First-principles data

compound  space group  system  theory  result
Al$_{4}$Cs$_{4}$Si$_{19}$  No. 161  -  LAK  mass per unit volume 3.19 g/cm3; energy relative to competing phases 4 meV/atom
Mo$_{9}$Si  No. 83  no spin  r2SCAN  mass per unit volume 9.69 g/cm3; atomisation energy per atom 5.56 eV per atom; density of states at the Fermi level 0.651 per eV per atom
CrInZn$_{2}$S$_{5}$  No. 8  -  r²SCAN+rVV10  mass per unit volume 4.28 g/cm3; energy relative to competing phases 64 meV/atom; atomisation energy per atom 3.69 eV per atom
V$_{2}$Ti$_{2}$NiN$_{3}$  No. 143  -  r2SCAN  total magnetic moment per atom 0.0 μ_B/atom